Calculated properties

Calculations on a sulvanite-type Cu3Te4V(100) slab (space group P-43m, No. 215) with r²SCAN+rVV10 yield a valence band maximum below the vacuum level of 4.40 eV.
Calculations on Li6O7Zr2 (space group C2/c, No. 15) with HSE06 yield a calculated bandgap of 5.70 eV.
Calculations on As4Cd2Ge (space group Pnma, No. 62) with r²SCAN yield a G of 22 GPa and an elastic modulus (E) of 58 GPa.
Calculations on Ag4Mg3 (space group I4/mmm, No. 139) with r²SCAN yield a G of 28 GPa and an elastic modulus (E) of 74 GPa.
Calculations on MoSe8W3 (space group P-6m2, No. 187) with r²SCAN+D4 yield an average volume per atom of 20.8 Å^3/atom.
With r²SCAN+rVV10, we obtain for ZrPt6Sn (space group P4/mmm) a net magnetic moment μ of 0.00 μ_B/atom.
With GLLB-SC, we obtain for Cs2F6Hf (space group P-3m1, No. 164) a calculated ΔE_g (smallest vertical gap minus band gap, GLLB-SC) of 0.00 eV.
With a learned potential (on structures that it relaxed and DFT didn't), we obtain for Al5O12Sc3 (space group Ia-3d, No. 230) (ion: H, by: interstitial, directions: 3) a ML-potential 3D percolation barrier for interstitial H migration of 0.702 eV.
With r²SCAN, we obtain for a Ga2Se4Te(100) slab (space group I4/m, No. 87) a specific surface energy of 0.22 J/m².
Calculations on monoclinic O4WZn with r²SCAN+rVV10 yield a theoretical density of 7.98 g cm⁻³, a signed distance to the hull of all other phases (positive above) of -75 meV/atom and an atomisation energy per atom of 5.74 eV/atom. Measurements on O4WZn (P2/c) find a density of 7.87 g/cm³.
Calculations on the (011) surface of DyTaN2 (space group Pnma) with r²SCAN yield an E_vac − E_F of 2.45 eV.
With r²SCAN, we obtain for a Ruddlesden-Popper Fe2O6Sr3(001) slab a r2SCAN molecular adsorption energy of H2 of -0.08 eV.
With r²SCAN+rVV10, we obtain for N2OS3 (space group Cc, No. 9) a net magnetic moment μ of 0.00 μ_B/atom.
With r²SCAN, we obtain for DyIn6Ni4 (space group P-6m2, No. 187) a theoretical density of 8.96 g cm⁻³, a signed distance to the hull of all other phases (positive above) of 106 meV/atom and a density of states at the Fermi level of 0.53 per eV per atom.
With r²SCAN, we obtain for PdPt7 (space group Fm-3m, No. 225) a ΔE_f of -0.02 eV/atom.
Calculations on half-Heusler NiSbY with r²SCANh yield a ΔE_f of -1.05 eV/atom.
Calculations on Ba24MnO36Zr5 (space group P-3, No. 147) with HSE06 yield a calculated bandgap of 3.78 eV.
Calculations on LiO3Sc2 (space group Cmmm, No. 65) with r²SCAN+rVV10 yield an average volume per atom of 10.1 Å^3/atom.
Calculations on AlO4V (space group P-1, No. 2) with r²SCAN yield a K_0 of 122 GPa.
With r²SCAN, we obtain for AgO8TmW2 (space group P2/c, No. 13) (remark: 4f levels left out) a calculated smallest valence-to-conduction band separation at the same k-point of 2.40 eV.
Calculations on wurtzite AlN (space group P63mc) with r²SCANh yield a calculated bandgap of 5.67 eV. In experiments on AlN (P63mc), the band gap is 6.1 eV.
Calculations on O24Pb7Ti8Zn (space group Pm-3m, No. 221) (gap: HSE06, wavelength: 589, thickness: 500) with an independent-particle absorption spectrum with spin-orbit coupling (r²SCAN, with HSE06's shift) yield a calculated energy of the absorption threshold above the fundamental gap, including spin–orbit interaction of 0.65 eV, a refractive index n at 589 nm (with SOC) of 2.83 and a SOC-included refractive-index anisotropy Δn at 589 nm of 0.000.
Calculations on the (11-3) surface of SrRh3P2 (space group C2/m) with GGA-PBEsol yield a specific surface energy of 1.33 J/m².
With r²SCAN+rVV10, we obtain for Ba2ZnSi2O7 (space group C2/c) a K_0 of 88 GPa.